Relaxed structures from a DFT study of these cases:
- an As vacancy with added F near the interface of pseudomorphic In0.5Ga0.5As on InP(001)
- an As vacancy near the interface of pseudomorphic In0.5Ga0.5As on InP(001)

They can include metastable forms and reference structures, such as a clean host or a free molecule. Learned potentials proposed many of the starting structures, and made any amorphous part.

A periodic cell (As56FGa24In72P40, net moment 1 μB), relaxed in r2SCAN:
193
Lattice="11.8138 0 0 0 11.8138 0 0 0 35.5036" pbc="T T T"
As 10.275 1.56 0.746
As 4.365 7.472 0.746
As 4.367 1.563 0.759
As 1.529 4.327 0.759
As 7.432 4.326 0.759
As 10.276 7.472 0.752
As 1.531 10.238 0.764
As 7.432 10.238 0.758
In 11.808 0.002 2.196
Ga 2.948 2.943 2.241
Ga 8.854 2.931 2.227
In 5.889 5.899 2.188
In 11.809 5.903 2.193
Ga 2.96 8.852 2.236
Ga 8.857 8.853 2.231
In 5.898 11.807 2.203
As 7.504 1.445 3.681
As 1.595 1.453 3.686
As 4.298 4.441 3.679
As 10.209 4.427 3.654
As 1.609 7.354 3.668
As 7.486 7.364 3.655
As 4.306 10.346 3.688
As 10.199 10.363 3.667
In 5.903 2.945 5.134
In 0.009 2.973 5.144
Ga 8.84 5.885 5.107
In 0.004 8.867 5.098
Ga 2.942 5.891 5.174
In 5.95 8.893 5.157
Ga 2.947 11.802 5.171
Ga 8.827 11.78 5.185
As 10.225 7.351 6.495
As 4.32 1.466 6.614
As 10.216 1.481 6.583
As 1.57 4.448 6.644
As 7.496 4.423 6.602
As 4.328 7.392 6.579
As 1.581 10.32 6.619
As 7.574 10.267 6.676
In 0 0.03 8.074
Ga 8.859 2.933 8.076
Ga 2.949 2.953 8.074
In 5.883 5.896 8.068
In 11.75 5.982 8.144
Ga 2.984 8.85 8.078
In 5.942 11.78 8.057
Ga 9.053 8.677 8.26
As 1.602 1.483 9.547
As 7.474 1.488 9.539
As 4.313 4.412 9.544
As 10.207 4.385 9.539
As 1.667 7.382 9.545
F 10.4 7.489 9.452
As 4.316 10.352 9.535
As 7.425 7.359 9.572
As 10.217 10.442 9.575
In 11.738 8.791 10.944
Ga 8.844 0.052 11.028
In 11.808 2.944 11.023
In 5.906 2.959 11.037
Ga 2.982 5.909 11.014
Ga 8.882 5.933 10.989
In 5.88 8.873 11.035
Ga 2.938 11.797 11.021
As 1.556 10.306 12.442
As 4.308 1.461 12.479
As 10.223 1.477 12.509
As 7.506 4.445 12.48
As 1.583 4.451 12.473
As 4.32 7.371 12.506
As 10.209 7.371 12.533
As 7.495 10.353 12.48
Ga 2.941 2.954 13.919
Ga 8.848 2.962 13.939
Ga 2.933 8.87 13.918
Ga 8.85 8.861 13.949
In 5.917 5.896 13.984
In 11.809 5.904 13.996
In 0.01 11.788 13.961
In 5.9 11.811 13.977
As 1.59 1.502 15.406
As 7.498 1.504 15.419
As 4.296 4.399 15.412
As 10.205 4.398 15.429
As 1.598 7.416 15.42
As 7.493 7.415 15.431
As 4.294 10.307 15.412
As 10.207 10.315 15.421
Ga 2.945 0.001 16.844
Ga 2.948 5.906 16.849
Ga 8.853 0.002 16.853
In 11.807 2.944 16.919
In 5.896 2.952 16.917
Ga 8.854 5.91 16.857
In 5.888 8.861 16.924
In 11.805 8.859 16.919
As 4.355 1.375 18.336
As 10.264 1.375 18.342
As 1.534 4.526 18.334
As 7.438 4.528 18.337
As 4.354 7.281 18.342
As 10.265 7.285 18.341
As 1.534 10.438 18.334
As 7.439 10.436 18.336
In 5.898 -0.001 19.946
In 2.945 2.952 19.897
In 8.851 2.953 19.898
In 5.899 5.905 19.948
In 11.808 5.903 19.946
In 2.942 8.86 19.898
In 8.851 8.86 19.898
In 11.807 11.811 19.948
P 1.462 1.498 21.397
P 7.368 1.498 21.397
P 4.428 4.405 21.397
P 10.336 4.406 21.397
P 1.461 7.404 21.397
P 7.369 7.405 21.398
P 4.428 10.313 21.396
P 10.335 10.312 21.398
In 5.898 2.951 22.898
In 11.805 2.951 22.898
In 2.945 5.905 22.856
In 8.852 5.905 22.857
In 5.898 8.858 22.898
In 11.805 8.857 22.899
In 2.945 11.812 22.857
In 8.852 11.812 22.856
P 4.416 1.466 24.35
P 10.323 1.466 24.349
P 1.475 4.435 24.349
P 7.382 4.435 24.349
P 4.416 7.373 24.349
P 1.475 10.342 24.349
P 7.381 10.342 24.349
P 10.323 7.372 24.351
In 8.852 2.95 25.827
In 2.945 2.95 25.827
In 5.899 5.904 25.827
In 11.806 5.903 25.828
In 2.945 8.857 25.827
In 8.852 8.857 25.827
In 5.899 11.81 25.828
In 11.806 11.811 25.827
P 1.467 1.472 27.299
P 7.375 1.472 27.299
P 4.424 4.426 27.299
P 10.331 4.426 27.299
P 1.468 7.379 27.299
P 7.374 7.379 27.299
P 4.424 10.333 27.299
P 10.331 10.334 27.299
In 5.899 2.949 28.776
In 11.806 2.949 28.777
In 2.946 5.902 28.778
In 8.852 5.902 28.777
In 5.899 8.856 28.777
In 11.806 8.856 28.776
In 2.945 11.809 28.777
In 8.853 11.809 28.778
P 4.417 1.48 30.247
P 10.324 1.48 30.249
P 1.475 4.417 30.249
P 7.382 4.417 30.249
P 4.418 7.386 30.249
P 10.324 7.386 30.247
P 1.476 10.324 30.249
P 7.383 10.323 30.25
In 2.947 2.947 31.747
In 8.853 2.947 31.748
In 5.9 5.901 31.707
In 11.805 5.902 31.705
In 2.947 8.855 31.748
In 8.855 8.853 31.747
In 5.899 11.808 31.705
In 11.807 11.808 31.706
P 1.465 1.446 33.201
P 7.37 1.446 33.2
P 4.43 4.447 33.2
P 10.336 4.449 33.2
P 1.463 7.354 33.2
P 7.372 7.352 33.201
P 4.43 10.355 33.201
P 10.338 10.353 33.2
In 5.9 2.946 34.656
In 11.809 2.949 34.653
In 2.943 5.898 34.706
In 8.853 5.898 34.711
In 5.903 8.856 34.653
In 11.812 8.857 34.657
In 2.947 11.807 34.711
In 8.851 11.803 34.705

A periodic cell (As56FGa24In72P40, charge -1), relaxed in r2SCAN:
193
Lattice="11.8138 0 0 0 11.8138 0 0 0 35.5036" pbc="T T T"
As 4.379 1.558 0.768
As 10.287 1.559 0.764
As 1.539 4.325 0.771
As 7.446 4.327 0.767
As 4.378 7.466 0.763
As 10.288 7.464 0.764
As 1.539 10.236 0.771
As 7.443 10.234 0.769
Ga 8.869 2.942 2.244
In 0.005 5.897 2.216
In 5.907 5.896 2.209
Ga 2.961 8.848 2.248
Ga 8.868 8.846 2.242
In 0.007 11.81 2.214
In 5.91 11.804 2.217
Ga 2.96 2.939 2.252
As 1.605 1.453 3.696
As 7.514 1.454 3.684
As 4.311 4.435 3.687
As 10.22 4.43 3.686
As 1.612 7.355 3.686
As 7.509 7.356 3.677
As 4.308 10.343 3.691
As 10.218 10.344 3.677
In 0.006 8.85 5.138
In 5.927 8.86 5.146
In 5.914 2.946 5.151
In 0.024 2.965 5.166
Ga 2.951 5.885 5.177
Ga 8.864 5.896 5.155
Ga 2.954 11.8 5.178
Ga 8.862 11.798 5.159
As 4.323 1.467 6.621
As 10.236 1.454 6.595
As 7.509 4.416 6.623
As 4.332 7.372 6.598
As 10.224 7.37 6.579
As 1.595 10.318 6.629
As 7.515 10.331 6.619
As 1.582 4.454 6.651
Ga 8.858 2.893 8.07
Ga 2.956 2.956 8.076
In 5.893 5.884 8.092
Ga 2.991 8.845 8.084
Ga 8.885 8.833 8.102
In 0.007 11.813 8.103
In 5.917 11.799 8.093
In 11.763 5.95 8.172
As 10.232 4.308 9.522
As 7.439 7.412 9.528
As 1.617 1.472 9.554
As 7.487 1.47 9.562
As 4.329 4.391 9.566
As 1.674 7.382 9.554
As 4.322 10.334 9.556
As 10.216 10.36 9.559
F 10.409 7.26 9.675
Ga 9.069 6.085 10.834
Ga 8.867 0.009 11.013
In 0.009 2.912 11.04
Ga 2.993 5.903 11.009
In 11.753 8.768 10.977
In 5.891 8.859 11.048
Ga 2.959 11.801 11.024
In 5.957 2.98 11.072
As 7.596 4.513 12.418
As 1.575 10.313 12.448
As 10.226 1.447 12.514
As 4.333 1.465 12.483
As 1.592 4.445 12.479
As 4.336 7.349 12.517
As 7.507 10.343 12.495
As 10.236 7.391 12.614
Ga 2.96 2.952 13.914
Ga 8.84 2.978 13.896
Ga 2.95 8.863 13.909
In 0.016 5.885 14.022
In 5.963 5.862 13.954
Ga 8.851 8.868 13.981
In 0.022 11.78 13.967
In 5.914 11.811 13.98
As 1.606 1.499 15.411
As 7.518 1.51 15.415
As 4.319 4.397 15.409
As 10.21 4.375 15.434
As 1.621 7.413 15.431
As 7.495 7.403 15.445
As 4.308 10.299 15.416
As 10.222 10.316 15.445
Ga 2.973 5.902 16.843
Ga 8.868 5.9 16.85
Ga 2.959 11.81 16.838
Ga 8.866 0.01 16.852
In 0.006 2.935 16.919
In 5.91 2.945 16.91
In 0.007 8.85 16.923
In 5.897 8.854 16.926
As 4.371 1.368 18.34
As 1.553 4.521 18.334
As 7.453 4.52 18.342
As 10.279 7.273 18.347
As 1.552 10.432 18.341
As 7.454 10.433 18.339
As 10.279 1.37 18.355
As 4.368 7.273 18.355
In 2.96 2.945 19.892
In 8.865 2.949 19.899
In 0.012 5.894 19.942
In 5.917 5.896 19.948
In 2.956 8.854 19.899
In 8.866 8.855 19.892
In 0.009 11.801 19.948
In 5.913 11.806 19.943
P 1.478 1.492 21.402
P 7.382 1.492 21.404
P 4.443 4.397 21.403
P 10.352 4.4 21.404
P 1.475 7.397 21.405
P 7.386 7.4 21.403
P 4.443 10.306 21.403
P 10.349 10.303 21.404
In 0.007 2.944 22.899
In 5.912 2.944 22.9
In 2.96 5.897 22.857
In 8.868 5.9 22.858
In 0.005 8.849 22.9
In 5.913 8.852 22.898
In 2.96 11.806 22.858
In 8.866 11.805 22.857
P 4.43 1.459 24.358
P 10.338 1.459 24.355
P 1.489 4.429 24.356
P 7.396 4.43 24.355
P 4.431 7.366 24.355
P 10.337 7.366 24.359
P 1.489 10.336 24.355
P 7.396 10.336 24.356
In 2.959 2.944 25.832
In 8.867 2.944 25.831
In 0.007 5.897 25.833
In 5.913 5.898 25.831
In 2.96 8.851 25.831
In 8.866 8.851 25.832
In 0.006 11.804 25.831
In 5.913 11.804 25.832
P 1.481 1.467 27.307
P 7.389 1.467 27.307
P 4.438 4.421 27.307
P 10.345 4.42 27.307
P 1.482 7.374 27.307
P 7.388 7.374 27.307
P 4.438 10.327 27.307
P 10.345 10.328 27.307
In 0.006 2.943 28.785
In 5.913 2.944 28.784
In 2.96 5.897 28.785
In 8.866 5.897 28.785
In 0.006 8.851 28.784
In 5.913 8.851 28.785
In 2.959 11.804 28.786
In 8.866 11.804 28.785
P 4.431 1.475 30.257
P 10.337 1.475 30.258
P 1.489 4.412 30.258
P 7.395 4.412 30.258
P 4.431 7.381 30.258
P 10.337 7.382 30.257
P 1.488 10.319 30.258
P 7.396 10.319 30.258
In 0.005 5.898 31.717
In 5.912 5.897 31.719
In 0.005 11.804 31.719
In 5.912 11.804 31.718
In 2.96 2.943 31.759
In 8.866 2.943 31.759
In 2.959 8.85 31.759
In 8.867 8.85 31.759
P 1.477 1.443 33.211
P 7.383 1.443 33.211
P 4.442 4.443 33.212
P 10.35 4.443 33.209
P 1.476 7.35 33.211
P 7.384 7.35 33.21
P 10.349 10.35 33.212
P 4.442 10.35 33.21
In 0.007 2.945 34.669
In 5.913 2.943 34.671
In 2.956 5.894 34.723
In 8.866 5.895 34.721
In 0.008 8.851 34.671
In 5.913 8.851 34.669
In 2.959 11.802 34.723
In 8.864 11.802 34.723

A periodic cell (As56FGa24In72P40, charge -1), relaxed in r2SCAN:
193
Lattice="11.8138 0 0 0 11.8138 0 0 0 35.5036" pbc="T T T"
As 4.371 1.579 0.763
As 10.278 1.577 0.75
As 1.531 4.346 0.763
As 7.434 4.345 0.763
As 4.368 7.487 0.75
As 10.28 7.487 0.756
As 1.532 10.256 0.768
As 7.434 10.257 0.762
In 5.9 0.011 2.214
In 11.81 0.019 2.208
Ga 2.951 2.96 2.246
Ga 8.857 2.95 2.234
In 5.891 5.917 2.2
In 11.811 5.92 2.205
Ga 2.961 8.869 2.243
Ga 8.86 8.87 2.237
As 1.597 1.473 3.69
As 7.507 1.466 3.686
As 10.211 4.442 3.662
As 4.3 4.456 3.685
As 1.611 7.374 3.675
As 7.49 7.383 3.661
As 4.308 10.359 3.692
As 10.202 10.376 3.672
In 5.904 2.962 5.143
Ga 8.844 5.906 5.114
In 0.004 8.881 5.109
Ga 2.949 0.006 5.171
In 0.014 2.99 5.155
Ga 2.942 5.905 5.177
In 5.949 8.907 5.164
Ga 8.83 11.799 5.186
As 10.23 7.363 6.509
As 4.323 1.477 6.619
As 10.219 1.494 6.589
As 7.499 4.443 6.608
As 4.329 7.403 6.585
As 1.584 10.339 6.622
As 1.571 4.469 6.653
As 7.573 10.288 6.676
In 0.002 0.044 8.08
Ga 8.86 2.949 8.073
Ga 2.951 2.968 8.065
In 5.885 5.911 8.075
Ga 2.986 8.867 8.075
In 5.942 11.795 8.059
In 11.751 5.997 8.152
Ga 9.032 8.714 8.232
As 1.607 1.5 9.549
As 7.476 1.505 9.543
As 4.315 4.421 9.547
As 10.21 4.392 9.543
As 1.672 7.401 9.549
F 10.405 7.488 9.466
As 4.318 10.363 9.539
As 7.432 7.382 9.57
As 10.218 10.448 9.575
In 11.735 8.801 10.936
Ga 8.846 0.064 11.015
In 5.909 2.974 11.035
In 11.81 2.955 11.021
Ga 2.985 5.923 11.003
Ga 8.892 5.956 10.971
In 5.881 8.885 11.031
Ga 2.939 11.811 11.012
As 1.558 10.319 12.441
As 4.31 1.471 12.479
As 10.225 1.484 12.509
As 1.586 4.466 12.473
As 7.513 4.464 12.476
As 4.324 7.379 12.507
As 10.212 7.382 12.538
As 7.499 10.368 12.48
Ga 2.944 2.967 13.907
Ga 8.849 2.975 13.923
Ga 2.936 8.883 13.904
Ga 8.852 8.875 13.938
In 5.903 0.009 13.97
In 5.922 5.906 13.976
In 11.812 5.916 13.989
In 0.013 11.799 13.954
As 1.594 1.515 15.404
As 7.503 1.518 15.416
As 4.299 4.409 15.41
As 10.207 4.407 15.427
As 1.603 7.429 15.418
As 7.497 7.429 15.43
As 4.297 10.316 15.41
As 10.21 10.325 15.42
Ga 2.949 0.014 16.831
Ga 8.857 0.015 16.841
Ga 2.952 5.919 16.837
Ga 8.858 5.921 16.844
In 5.899 2.964 16.908
In 11.81 2.955 16.91
In 5.892 8.873 16.915
In 11.808 8.871 16.91
As 4.358 1.387 18.334
As 10.266 1.386 18.34
As 1.538 4.539 18.331
As 7.443 4.541 18.334
As 4.357 7.292 18.341
As 10.269 7.296 18.339
As 7.443 10.449 18.334
As 1.539 10.451 18.332
In 5.902 0.011 19.936
In 11.811 0.009 19.938
In 2.949 2.965 19.886
In 8.855 2.966 19.888
In 5.903 5.917 19.939
In 11.812 5.916 19.936
In 2.946 8.873 19.888
In 8.855 8.873 19.888
P 1.467 1.511 21.395
P 7.372 1.511 21.395
P 4.433 4.417 21.395
P 10.34 4.418 21.395
P 1.465 7.417 21.395
P 7.374 7.418 21.395
P 4.433 10.325 21.394
P 10.34 10.324 21.396
In 2.95 0.011 22.85
In 8.856 0.011 22.85
In 2.95 5.918 22.85
In 5.903 2.964 22.892
In 11.81 2.964 22.891
In 8.857 5.918 22.85
In 5.903 8.871 22.891
In 11.809 8.87 22.892
P 4.421 1.479 24.349
P 10.327 1.479 24.348
P 1.479 4.449 24.348
P 7.386 4.449 24.348
P 4.421 7.386 24.347
P 10.327 7.386 24.349
P 1.479 10.355 24.348
P 7.386 10.356 24.348
In 5.904 0.01 25.825
In 11.81 0.01 25.824
In 2.95 2.964 25.824
In 8.857 2.964 25.824
In 5.903 5.917 25.824
In 11.81 5.917 25.825
In 2.95 8.871 25.824
In 8.856 8.871 25.824
P 1.472 1.487 27.299
P 7.379 1.487 27.299
P 4.428 4.44 27.299
P 10.335 4.44 27.299
P 1.472 7.394 27.299
P 7.378 7.394 27.299
P 4.429 10.347 27.299
P 10.335 10.348 27.299
In 2.95 0.01 28.778
In 8.857 0.01 28.779
In 5.904 2.964 28.777
In 11.811 2.964 28.778
In 2.95 5.917 28.779
In 8.856 5.916 28.777
In 5.904 8.87 28.778
In 11.811 8.871 28.777
P 4.421 1.495 30.249
P 10.328 7.401 30.247
P 10.328 1.495 30.25
P 1.479 4.432 30.251
P 7.386 4.432 30.25
P 4.422 7.401 30.25
P 1.479 10.339 30.25
P 7.387 10.339 30.251
In 5.903 0.01 31.71
In 11.811 0.01 31.712
In 5.904 5.917 31.712
In 11.809 5.918 31.71
In 2.951 2.962 31.752
In 8.857 2.963 31.753
In 2.951 8.87 31.752
In 8.859 8.869 31.752
P 1.469 1.463 33.204
P 7.373 1.463 33.202
P 4.433 4.463 33.203
P 10.34 4.465 33.203
P 1.466 7.371 33.202
P 7.376 7.37 33.203
P 4.433 10.371 33.203
P 10.341 10.369 33.203
In 2.95 0.009 34.719
In 8.855 0.006 34.713
In 5.903 2.963 34.664
In 11.812 2.966 34.661
In 2.946 5.915 34.713
In 8.856 5.915 34.718
In 0.001 8.874 34.666
In 5.907 8.872 34.661

A periodic cell (As56FGa24In72P40, charge -1), relaxed in r2SCAN:
193
Lattice="11.8138 0 0 0 11.8138 0 0 0 35.5036" pbc="T T T"
As 4.372 1.572 0.758
As 10.281 1.571 0.761
As 1.531 4.34 0.758
As 7.435 4.342 0.761
As 4.373 7.478 0.762
As 10.275 7.484 0.756
As 1.529 10.249 0.762
As 7.441 10.242 0.755
In 11.81 0.001 2.212
Ga 2.951 2.956 2.237
Ga 8.858 2.956 2.236
In 5.905 5.911 2.212
In 11.809 5.915 2.195
Ga 2.951 8.863 2.239
Ga 8.858 8.863 2.244
In 5.906 11.81 2.195
As 1.602 1.465 3.68
As 7.508 1.454 3.667
As 4.3 4.447 3.68
As 10.208 4.458 3.667
As 1.594 7.371 3.673
As 7.506 7.372 3.687
As 4.308 10.354 3.674
As 10.21 10.353 3.687
In 5.903 2.938 5.125
In 11.812 2.972 5.126
Ga 2.96 0 5.157
Ga 8.853 0.002 5.167
Ga 2.941 5.912 5.157
Ga 8.862 5.91 5.166
In 5.904 8.867 5.15
In 11.811 8.858 5.15
As 4.316 1.476 6.613
As 10.224 1.498 6.588
As 1.585 4.435 6.613
As 7.491 4.412 6.587
As 4.301 7.383 6.602
As 10.218 7.386 6.619
As 1.601 10.343 6.602
As 7.497 10.339 6.619
In 0.017 0.033 8.057
In 5.903 0 8.102
Ga 2.95 2.956 8.079
Ga 8.857 2.955 8.071
In 5.884 5.876 8.056
In 11.811 5.911 8.101
Ga 2.951 8.863 8.085
Ga 8.857 8.862 8.119
As 1.601 1.491 9.543
As 7.503 1.49 9.55
As 4.299 4.421 9.544
As 10.211 4.422 9.55
As 7.459 7.34 9.498
As 10.254 10.385 9.5
As 1.581 7.408 9.56
As 4.321 10.318 9.561
In 5.902 2.957 11.024
In 11.812 2.955 11.025
Ga 2.952 5.922 11.005
Ga 8.857 5.942 11.005
In 5.984 8.865 11.025
F 8.85 8.866 11.011
In 11.734 8.861 11.024
Ga 2.949 11.805 11.005
Ga 8.855 11.784 11.008
As 4.304 1.469 12.482
As 10.217 1.466 12.481
As 1.594 4.446 12.482
As 7.496 4.447 12.48
As 10.262 7.316 12.535
As 4.33 7.387 12.467
As 1.571 10.341 12.468
As 7.448 10.416 12.539
Ga 2.95 2.958 13.91
Ga 8.857 2.957 13.92
Ga 2.951 8.864 13.904
Ga 8.856 8.866 13.864
In 5.879 0.041 14.017
In 11.811 0.001 13.97
In 0.019 5.878 14.014
In 5.904 5.914 13.97
As 1.598 1.512 15.413
As 7.504 1.537 15.441
As 4.301 4.404 15.413
As 10.209 4.381 15.439
As 1.615 7.418 15.424
As 7.511 7.425 15.405
As 4.283 10.312 15.425
As 10.202 10.305 15.405
Ga 2.938 0.002 16.846
Ga 8.86 0.004 16.834
Ga 2.961 5.914 16.845
Ga 8.854 5.913 16.834
In 11.811 2.941 16.926
In 5.902 2.977 16.928
In 5.903 8.862 16.9
In 11.811 8.868 16.9
As 4.359 1.382 18.335
As 10.265 1.369 18.348
As 1.541 4.534 18.335
As 7.448 4.548 18.349
As 4.369 7.29 18.342
As 10.27 7.29 18.329
As 1.53 10.441 18.343
As 7.444 10.441 18.329
In 5.904 0.005 19.933
In 2.95 2.959 19.89
In 8.857 2.959 19.888
In 5.906 5.919 19.95
In 11.81 5.913 19.933
In 2.95 8.866 19.887
In 8.857 8.866 19.881
In 11.807 11.813 19.95
P 1.467 1.505 21.398
P 7.372 1.505 21.395
P 4.433 4.412 21.398
P 10.342 4.413 21.395
P 1.466 7.411 21.395
P 7.378 7.418 21.402
P 4.434 10.32 21.395
P 10.335 10.313 21.402
In 2.951 0.005 22.85
In 2.949 5.913 22.85
In 8.855 0.006 22.851
In 5.904 2.958 22.892
In 11.811 2.96 22.892
In 8.86 5.913 22.85
In 5.904 8.869 22.893
In 11.811 8.863 22.893
P 10.327 1.474 24.349
P 7.387 4.444 24.349
P 4.421 7.382 24.349
P 1.48 10.35 24.349
P 4.421 1.474 24.35
P 1.48 4.444 24.35
P 10.329 7.38 24.352
P 7.386 10.352 24.352
In 5.903 0.006 25.826
In 11.811 0.005 25.823
In 2.95 2.959 25.824
In 8.857 2.959 25.823
In 5.904 5.912 25.823
In 11.811 5.911 25.826
In 2.95 8.866 25.823
In 8.857 8.866 25.824
P 1.472 1.482 27.3
P 7.38 1.482 27.3
P 4.429 4.435 27.3
P 10.336 4.435 27.3
P 1.473 7.389 27.3
P 7.379 7.388 27.3
P 4.428 10.342 27.3
P 10.336 10.342 27.3
In 2.951 0.005 28.778
In 8.857 0.005 28.778
In 5.904 2.958 28.777
In 11.811 2.958 28.777
In 2.951 5.912 28.778
In 8.858 5.911 28.778
In 5.904 8.865 28.777
In 11.811 8.865 28.777
P 4.422 1.489 30.251
P 10.329 1.489 30.25
P 1.48 4.427 30.251
P 7.387 4.426 30.25
P 4.422 7.396 30.25
P 10.329 7.395 30.251
P 1.481 10.333 30.25
P 7.387 10.334 30.251
In 5.904 0.004 31.711
In 11.812 0.004 31.708
In 5.904 5.91 31.708
In 11.811 5.911 31.711
In 2.951 2.958 31.751
In 8.858 2.957 31.752
In 2.951 8.864 31.752
In 8.858 8.864 31.75
P 1.468 1.457 33.202
P 7.376 1.457 33.204
P 4.434 4.458 33.203
P 10.341 4.457 33.204
P 1.468 7.364 33.205
P 7.375 7.363 33.201
P 4.434 10.364 33.205
P 10.341 10.365 33.201
In 2.95 0.003 34.715
In 8.86 0.003 34.714
In 5.904 2.958 34.662
In 11.811 2.955 34.661
In 2.952 5.911 34.715
In 8.856 5.91 34.714
In 5.905 8.861 34.661
In 11.811 8.867 34.661

A periodic cell (As56FGa24In72P40, net moment 1 μB), relaxed in r2SCAN:
193
Lattice="11.8138 0 0 0 11.8138 0 0 0 35.5036" pbc="T T T"
As 10.283 1.496 0.717
As 4.358 7.444 0.74
As 4.369 1.539 0.761
As 1.529 4.301 0.752
As 7.431 4.293 0.752
As 10.274 7.448 0.752
As 1.54 10.21 0.764
As 7.425 10.211 0.753
Ga 2.945 2.919 2.234
Ga 8.849 2.851 2.173
In 5.877 5.866 2.171
In 11.811 5.877 2.182
Ga 2.961 8.822 2.237
Ga 8.844 8.82 2.22
In 0.003 11.78 2.195
In 5.89 11.772 2.2
As 10.215 4.324 3.576
As 7.475 7.323 3.646
As 1.602 1.421 3.688
As 7.502 1.406 3.678
As 4.296 4.412 3.678
As 1.6 7.334 3.671
As 4.309 10.312 3.703
As 10.203 10.319 3.662
Ga 8.803 5.725 4.981
In 0.01 2.938 5.129
In 5.884 2.893 5.122
In 11.786 8.814 5.113
Ga 2.951 5.883 5.154
In 5.942 8.846 5.162
Ga 2.937 11.767 5.176
Ga 8.875 11.772 5.155
As 10.211 7.12 6.352
As 4.328 1.42 6.627
As 10.208 1.48 6.599
As 1.603 4.409 6.621
As 7.462 4.39 6.582
As 4.304 7.383 6.606
As 1.538 10.3 6.624
As 7.583 10.282 6.674
Ga 8.812 8.442 7.827
In 0.056 0.099 8.065
Ga 2.998 2.96 8.079
Ga 8.848 2.962 8.069
In 5.879 5.883 8.065
In 11.793 5.908 8.061
Ga 2.934 8.849 8.081
In 5.939 11.772 8.119
F 10.367 8.745 8.784
As 10.209 4.431 9.541
As 7.455 7.348 9.545
As 1.552 7.411 9.544
As 1.645 1.544 9.562
As 7.458 1.542 9.562
As 4.293 4.461 9.557
As 4.287 10.337 9.55
As 10.567 10.932 10.066
Ga 2.958 0.028 11.031
In 0.006 2.986 11.03
In 5.88 3.016 11.047
Ga 8.852 5.912 11.001
Ga 2.936 5.958 11.003
In 5.911 8.901 11.013
In 0.018 8.902 11.072
Ga 8.769 0.232 11.185
As 4.317 1.5 12.501
As 1.587 4.492 12.489
As 7.493 4.486 12.508
As 4.327 7.408 12.483
As 10.201 7.407 12.468
As 1.639 10.375 12.538
As 7.474 10.4 12.503
As 10.232 1.609 12.608
Ga 2.948 2.995 13.931
Ga 8.857 8.904 13.927
In 0.014 0.033 13.992
In 5.895 0.042 14.014
Ga 8.86 3.071 14.015
In 5.903 5.951 13.992
In 11.809 5.966 13.976
Ga 3 8.905 13.959
As 1.602 1.551 15.431
As 7.507 1.557 15.437
As 4.305 4.435 15.424
As 1.613 7.456 15.419
As 7.506 7.463 15.426
As 10.213 10.342 15.418
As 10.226 4.494 15.473
As 4.322 10.347 15.465
Ga 2.95 0.042 16.866
Ga 8.862 0.039 16.852
In 0.003 2.996 16.935
In 5.9 2.992 16.937
Ga 2.951 5.941 16.851
Ga 8.858 5.979 16.881
In 0.005 8.897 16.92
In 5.921 8.898 16.952
As 10.274 1.41 18.343
As 7.449 4.571 18.346
As 4.365 7.311 18.345
As 1.541 10.472 18.346
As 4.363 1.411 18.354
As 1.549 4.567 18.351
As 10.279 7.337 18.361
As 7.464 10.477 18.356
In 2.95 2.983 19.909
In 8.856 2.983 19.898
In 2.95 8.886 19.899
In 8.864 8.899 19.919
In 5.905 0.028 19.954
In 11.81 0.029 19.952
In 5.902 5.933 19.956
In 11.812 5.935 19.954
P 1.469 1.522 21.404
P 7.378 1.525 21.403
P 4.437 4.43 21.408
P 10.344 4.429 21.401
P 1.472 7.431 21.404
P 7.377 7.43 21.403
P 4.437 10.335 21.4
P 10.349 10.344 21.414
In 2.95 0.016 22.858
In 8.855 0.022 22.864
In 5.904 2.97 22.903
In 11.809 2.97 22.901
In 2.949 5.925 22.861
In 8.856 5.923 22.859
In -0.001 8.877 22.905
In 5.902 8.877 22.901
P 4.424 1.479 24.353
P 10.331 1.482 24.355
P 1.482 4.45 24.353
P 7.39 4.45 24.354
P 4.424 7.387 24.353
P 10.33 7.386 24.352
P 1.485 10.357 24.355
P 7.388 10.357 24.353
In 5.902 0.005 25.829
In 11.809 0.005 25.829
In 2.948 2.958 25.827
In 8.855 2.959 25.829
In 5.901 5.912 25.828
In 11.808 5.912 25.829
In 2.95 8.865 25.83
In 8.855 8.865 25.827
P 1.473 1.477 27.301
P 7.381 1.476 27.301
P 4.429 4.43 27.3
P 10.337 4.429 27.3
P 1.474 7.383 27.3
P 7.38 7.383 27.3
P 4.431 10.336 27.302
P 10.336 10.337 27.3
In 5.901 2.947 28.775
In 11.807 2.947 28.776
In 2.947 5.9 28.777
In 8.852 5.898 28.773
In 5.901 8.853 28.776
In 11.808 8.854 28.774
In 2.946 11.807 28.775
In 8.854 11.806 28.778
P 4.421 1.472 30.246
P 10.328 1.472 30.25
P 1.479 4.41 30.249
P 7.386 4.409 30.248
P 4.421 7.38 30.25
P 10.328 7.375 30.242
P 1.48 10.317 30.247
P 7.387 10.315 30.25
In 2.946 2.934 31.742
In 8.852 2.934 31.746
In 5.9 5.888 31.704
In 11.804 5.889 31.702
In 2.946 8.843 31.745
In 8.854 8.833 31.74
In 5.897 11.795 31.7
In 11.808 11.796 31.703
P 1.469 1.429 33.199
P 7.37 1.427 33.196
P 4.43 4.429 33.196
P 10.338 4.431 33.2
P 1.462 7.339 33.197
P 7.374 7.334 33.2
P 4.431 10.34 33.199
P 10.344 10.324 33.19
In 5.894 2.923 34.648
In 11.807 2.925 34.647
In 5.897 8.83 34.648
In 2.938 5.875 34.695
In 8.851 5.873 34.707
In -0.001 8.836 34.658
In 2.948 11.787 34.708
In 8.845 11.761 34.682
